MgCu2-type BaPt2 | DFT-r2SCAN | electron phonon coupling lambda 0.34 | three lowest branches share of lambda 33 % | superconducting temperature 0.00 K | superconducting temperature anisotropic 0.24 K | Sommerfeld coefficient with phonon enhancement 4.1 mJ/(K² mol of formula units) | states of both spins at Fermi level 0.43 per eV per atom
Ti5Ge3C (P6_3/mcm) | DFT-r2SCAN | electron phonon coupling lambda 0.47 | three lowest branches share of lambda 25 % | superconducting temperature 1.1 K | superconducting temperature anisotropic 1.2 K | superconducting temperature by McMillan's formula 1.3 K | superconducting temperature by Allen and Dynes formula 1.3 K
C15 CaPt2 (Fd-3m) | DFT-r2SCAN | electron phonon coupling lambda 0.50 | three lowest branches share of lambda 23 % | superconducting temperature 0.82 K | superconducting temperature anisotropic 0.92 K | superconducting temperature by McMillan's formula 0.90 K | superconducting temperature by Allen and Dynes formula 0.92 K
Nb3AsTe3 (P63/m) | PBEsol+SOC | electron phonon coupling lambda 0.22 | three lowest branches share of lambda 11 % | superconducting temperature 0.00 K | superconducting temperature anisotropic 0.00 K | Sommerfeld coefficient with phonon enhancement 6.0 mJ/(K² mol of formula units) | states of both spins at Fermi level 0.30 per eV per atom